Formula, Symmetry, Case, Theory, Remark, Result
gas-phase dissociation Ru(allyl)Cl(CO)2 → Ru(allyl)Cl(CO) + CO, -, -, ωB97M-V//ωB97X-D3(BJ), not checked against measurements, D_0 1.09 eV
Al(111) (clean surface), -, "O atom (bonded to C, and to Al of the surface) of intact adsorbed acetic acid, adsorbate coverage of 0.91 per nm²", PBEsol ΔSCF on r2SCAN+rVV10 geometries, not checked against measurements, "chemical shift of the oxygen 1s binding energy relative to oxygen bonded to carbon in AcOH vapour, corrected by adding the work function of the adsorbate-free surface -2.91 eV"
a free-standing (001) film of 4 cation layers cut from polar orthorhombic (Pca21) Hf0.5Zr0.5O2, -, "polar axis c, Hf and Zr in alternate planes, 1×2 cell, with 1 × (O²⁻ added on the positive face and O²⁻ taken off on the negative face) per 53 Å² cell", r2SCAN+rVV10, not checked against measurements, parent-crystal ΔE vs. bulk monoclinic (P21/c) 39.3 meV per cation
surface reaction C2H6(ads) → 2 CH3(ads) on the Si-terminated (210) face of TiSi (lattice parameters b < c < a), -, -, optB88-vdW//rev-vdW-DF2, the same calculation in rev-vdW-DF2 missed its lab check, energy barrier for the surface reaction from the adsorbed initial state 2.51 eV; E_TS relative to the gas-phase reactant 2.11 eV
fluorite-type PtAl2, Fm-3m, "(111) top surface, current in that plane and perpendicular to [10-1], single crystal with fully diffuse surfaces", r2SCAN + a Boltzmann size-effect model, not checked against measurements; its bulk resistivity comes from a calculation that missed its lab check, 295 K resistivity of a 5 nm-thick film 15.3 uOhm cm; 295 K resistivity of a 10 nm-thick film 11.0 uOhm cm; 295 K resistivity of a 20 nm-thick film 8.73 uOhm cm
bare TiN(100) surface, -, "reaction Ru(dmbd)(CO)3 → Ru(dmbd)(CO)2* + CO* (Ru(dmbd)(CO)3 = tricarbonyl(2,3-dimethylbutadiene)ruthenium) at a full inhibitor layer of butylphosphonic acid (bound by BuPO3H2 → PC4H10O3* + ½ H2; 5.6 per nm²), less one molecule per cell,, 10 Pa gas pressure, 1.78 nm² cell", transition-state theory on optB88-vdW//r2SCAN+rVV10, "not checked against measurements; from a constrained structure, not a true saddle; its electronic state is in doubt; with estimated vibrations", Arrhenius parameter E_a for the rate constant from the adsorbed state at 250 °C 4.53 eV; base-10 logarithm of the unimolecular rate constant from the adsorbed state in s⁻¹ at 250 °C -31.8
formation of cyclo[CH2CH2CHCHCH]* and H* from cyclo[CH2CH2CH2CHCH]* on the Ru(10-11) facet, -, -, r2SCAN+rVV10//rev-vdW-DF2, the same calculation in rev-vdW-DF2 missed its lab check, energy barrier for the surface reaction from the adsorbed initial state 0.09 eV; E_TS relative to the gas-phase reactant -2.01 eV
bare W(110), -, "reaction Mo(cht)(CO)3 → C10H7MoO3* + H* (by C-H scission; Mo(cht)(CO)3 = tricarbonyl(cycloheptatriene)molybdenum) at a full inhibitor layer of 3-hexyne (bound by hexyne → C6H9* + ½ H2; 3.4 per nm²), 1.48 nm² cell", r2SCAN+rVV10, not checked against measurements, "reaction energy before product desorption, relative to the separated reactants 1.94 eV"
4-atom aluminum cluster on the bare (0001) face of β-Si3N4, -, "minimum-energy configuration found, non-reacted with the surface", HSE06+D3(BJ)//r2SCAN+rVV10, "the same calculation in r2SCAN+rVV10 missed its lab check; the surface is metastable, as it has a lower form", "per-atom atomisation energy of the adsorbed cluster into gas-phase atoms, leaving the clean slab 4.54 eV; fragmentation energy into adsorbed clusters of 2 and 2 atoms 0.42 eV"
gas-phase dissociative electron attachment e⁻ + Hf(CH2tBu)Cl3 → Hf(CH2tBu)Cl2 + Cl⁻, -, -, B2GP-PLYP-D3(BJ)//ωB97X-D3(BJ), not checked against measurements, thermochemical reaction threshold ΔE(0 K) 1.93 eV
Ca-Hf co-doped wurtzite GaN with 25% Ca and 25% Hf on the cation sites, -, "zero external stress, random alloy modelled by one Ga24Ca12Hf12N48 SQS, no domain walls", r²SCAN, not checked against measurements, "piezoelectric tensor component e33 1.82 C/m²; piezoelectric tensor component e31 -0.51 C/m²; piezoelectric tensor component e15 -0.23 C/m²; piezoelectric stress constant e31,f of a clamped thin film -1.71 C/m²"
gaseous GeHBr2, -, name: dibromogermyl radical, ωB97M-V//ωB97X-D3(BJ), -, weight of Ge-centered 4p orbitals in the relaxed anion's excess-electron orbital 35 %; weight of Br-centered 4p orbitals in the relaxed anion's excess-electron orbital 32 %; weight of Ge-centered 4s orbitals in the relaxed anion's excess-electron orbital 20 %; weight of H-centered 1s orbitals in the relaxed anion's excess-electron orbital 11 %; RMS radius of the excess-electron orbital in the relaxed anion 2.1 Å